According to PBE0-D3(BJ)//ωB97X-D3(BJ), the gas-phase ligand-exchange reaction NbBr5 + AlH3 → NbHBr4 + AlH2Br (remark: not checked against measurements) has an enthalpy of the singlet transition state for step 2 of 2 relative to the separated reactants at 298 K of -115.1 kJ mol⁻¹.
At the RPBE//r2SCAN+rVV10 level, the reaction Si2H6(g) → Si2H5* + H* (dissociative adsorption) at the two atoms of one dimer (bare Ge and bare Ge) on bare Si(001)-2×1 slab with Ge substituted for all Si in the three topmost layers (2.36 nm² cell) (remark: r2SCAN+rVV10 missed its lab check on barriers) shows an activation barrier relative to the adsorbed state of 0.62 eV, an ETS − E(separated reactants) of 0.85 eV, a reverse activation energy of 1.49 eV and an overall energy barrier (largest rise from any state to a later one) of 0.85 eV.
According to r2SCAN + Boltzmann transport with a constant mean free path, hexagonal NbReSi (space group P-62m, hexagonal) (r2SCAN structure) (remark: this method missed its lab check; the bands' parts of the mean Hall coefficient nearly cancel, so unequal scattering could change even its sign; so anisotropic that a polycrystal's value can lie far from the mean) has a low-field ordinary Hall constant at 295 K for a field applied along the a direction (positive if hole-like) of -0.276 ×10⁻¹⁰ m³/C, a low-field ordinary Hall coefficient RH at 295 K for B ∥ c of -0.717 ×10⁻¹⁰ m³/C and an ordinary Hall coefficient R0 in the weak-field limit at 295 K, averaged over directions (negative for electron-like carriers) of -0.423 ×10⁻¹⁰ m³/C.
At the r2SCAN+rVV10 level, an unsupported 5-cation-layer HfO2 (101) slab cleaved from the tetragonal P42/nmc phase (indexed on a 3.6 × 3.6 × 5.2 Å cell, with 4 × (O added as a peroxide) on each face per 45 Å² cell) (remark: not checked against measurements; the film left that phase as it relaxed, and what it became depends on the search) shows a surface excess energy per unit area relative to the parent crystal and gaseous O2 at 0 K, averaged over both sides of 2.136 J/m2, an E − E_ref (ref.: bulk monoclinic P21/c with isolated O2 at 0 K) of 723.7 meV per cation, a ΔE_rxn for bare film + O2 → surface peroxide, per O added (negative if exothermic) of 0.404 eV and an unsigned vacuum potential jump ΔV_vac between opposite faces of 0.13 eV.
According to transition-state theory on HSE06-D3(BJ)//r2SCAN+rVV10, the reaction N-SiCl3* + N2H4 → N-SiCl2(NHNH2)* + HCl (co-reactant's ligand exchange; following N-H* + SiCl4 → N-SiCl3* + HCl; the grafted Si is bonded to one NH of the surface) on β-Si3N4(0001) with mixed NH2 (6.0 per nm²) and NH (6.0 per nm²) termination (1.50 nm² cell) (remark: r2SCAN+rVV10 missed its lab check on barriers; the products lie above the transition state) has a log k (base 10, s⁻¹) referenced to the adsorbed state, T = 300 °C of 7.4 and a log k (base 10, s⁻¹) referenced to the adsorbed state, T = 400 °C of 8.3.
At the a collision-limit estimate on ωB97M(2)//PBE0-D3(BJ) level, the gas-phase reaction W(NH2)5 → W(NH2)4 + NH2 (remark: not checked against measurements; a ground state's spin is unsure) shows a maximum possible log10 k∞ at 200 °C, k∞ in s⁻¹ of -19.2, a maximum possible log10 k∞ at 300 °C, k∞ in s⁻¹ of -12.9 and a maximum possible log10 k∞ at 400 °C, k∞ in s⁻¹ of -8.4.
According to PBE0-D3(BJ), the gas-phase reaction Mg(OtBu)2 + H2O → Mg(OH)(OtBu) + tBuOH (remark: not checked against measurements; the saddle lies below the separated products; the reactants first form a complex; the barrier from the reactants' complex may be much higher) has an enthalpy of activation, ΔH‡, at T = 298 K for a single step, with separated reactants as the zero of enthalpy of -89.9 kJ mol⁻¹ and an entropy of the transition state relative to the separated reactants at 298 K and 1 bar, single step of -140 J/(mol K).
At the DFT (LDA) level, polar orthorhombic (Pca21) ZrO2 with Tm on 18.8% of the cation sites and compensating vacancies on 4.69% of the O sites (stress-free, one quasi-random Zr26Tm6O61 cell, single domain, axis 1 the long one and 3 along the polarization as counted from fluorite) (remark: not checked against measurements; the polar phase is strongly distorted) shows a stiffness tensor element c44 of 62 GPa, a stiffness tensor element c55 of 63 GPa and a stiffness tensor element c66 of 76 GPa.
According to ωB97M-V//ωB97X-D3(BJ), gaseous InCl(NMe2)2 (name: chlorobis(dimethylamido)indium) (remark: not checked against measurements) has a vertical ionization energy of 7.98 eV, an adiabatic ionization energy of 7.55 eV, an EA_ad of 1.27 eV and a vertical photodetachment energy of the anion of 2.38 eV.
According to harmonic transition-state theory on rev-vdW-DF2, C2H2_ad → 2 CH_ad on Ir(211) (remark: this method missed its lab check on barriers) has a log10 of the forward rate constant in s⁻¹ at 200 °C of 1.9, a log10 of the forward rate constant in s⁻¹ at 300 °C of 3.9, a log10 of the forward rate constant in s⁻¹ at 400 °C of 5.3, a log10 of the reverse rate constant in s⁻¹ at 300 °C, per site at unit coverages of 1.6 and a log10 of the reaction probability per gas-surface collision at 300 °C of 0.0.
At the HISS level, V_O near the Si4O5N2/Si(001) interface (4.7 Å into the amorphous Si4O5N2 from interface 1, total charge 0, reaction: among the atoms of Si-Si + a free H atom, a step that forms Si-H) (remark: one path at one site in one model; a more direct path may be much lower; a doubtful saddle; no saddle lies above both ends; not checked against measurements) shows a reverse activation energy of 3.39 eV.
At the HSE06//r2SCAN+rVV10 level, restructured a-InGaZnO4 with OH groups after adsorption of 1.7 HCl molecules per nm² (1.16 nm² cell) (remark: a rebuilt layer, which a real surface needn't reach; one patch of a glass that a learned potential made) shows a valence band maximum of the slab's upper half relative to vacuum of -7.83 eV and a lowest unoccupied state in the upper half of the slab, referenced to the vacuum level of -4.33 eV.